Simulation summary

Within r²SCANh, SnCd15Mg8S24 [P1] is found to have a volume of 24.6 Å^3/atom.